When Rb2TiF5 (Immm) is calculated with optB88-vdW, the net moment is 0.1 μB per atom.